Simulation summary

Compound	Space group	Case	Method	Remark	Result
Ga6Te5Se	-	Hg substituting for Ga (site 2 of 6) in a sheet, 1 in 18	r2SCAN+D3(BJ)-ATM	-	substitution energy 1.37 eV
cubic PdBiSe	P2₁3	neutral H in an interstitial position (Hᵢ), 24-atom host supercell, chemical potentials taken from the elemental phases	PBEsol	-	E_f 0.60 eV
Zn3Mo2O9	P21/m	V substituting for Mo (site 1 of 2), 1 in 4	SCAN0	doubtful	net magnetic moment of the simulation cell (spin only) 0.250 Bohr magnetons; maximum local spin moment 0.076 Bohr magnetons
monoclinic NbW₂Mo₈	C2/m	(1 0 0) facet, d_slab = 16.8 Å	BLYP	-	work function 3.26 eV
orthorhombic USi	Pnma	(0 1 0) facet, d_slab = 7.0 Å	SevenNet-l3i5 (machine-learned potential)	-	surface energy γ 1.24 J m⁻²
orthorhombic CoB	Cmcm	-	optPBE-vdW	-	electronic density of states near the Fermi level (within about 0.4 eV) 0.498 states/eV per atom
orthorhombic Fe₂Pt₃	Fdd2	-	PBEsol	-	E_f -0.10 eV atom⁻¹
orthorhombic Mn₂Fe₄GeGa	Amm2	-	SevenNet-0 (machine-learned potential)	-	bulk modulus K 93 GPa
Cs2NaFeCl6	I4/mmm	S substituting for Cl, 1 in 18	AM05	-	net magnetic moment of the simulation cell (spin only) 14 Bohr magnetons; maximum local spin moment 3.913 Bohr magnetons
inverse trirutile Cr₂WO₆	P4₂/mnm	(1 0 0) facet, d_slab = 6.8 Å	r2SCAN	not the ground state	maximum local spin moment 2.536 Bohr magnetons
orthorhombic NbCoP	Pnma	(0 1 0) facet, d_slab = 3.6 Å	r2SCAN+rVV10	-	surface energy γ 2.81 J m⁻²
TaCo8	I4/mmm	(101) surface, 9.6 Å film	HSE06	-	calculated energy gap 0.00 eV
tetragonal MoB	I4₁/amd	(1 0 0) facet, d_slab = 7.8 Å	HSE12s	-	electronic density of states near the Fermi level (within about 0.2 eV) 0.526 states/eV per atom
orthorhombic Ni₃Al₂	Fdd2	(1 0 0) facet, d_slab = 8.4 Å	HSE06	doubtful: it includes the strain energy of another functional's geometry	surface energy γ 2.03 J m⁻²
trigonal TiSn₃NbS₁₀	P3m1	neutral S vacancy (V(S)) (site 1 of 10), 45-atom host supercell, chemical potentials taken from the elemental phases	HSE06+D3(BJ)	doubtful: it includes the strain energy of another functional's geometry	E_f 2.18 eV
Y4RuNi3	P4/mmm	(110) surface, 7.1 Å film	PBEsol	-	work function 3.50 eV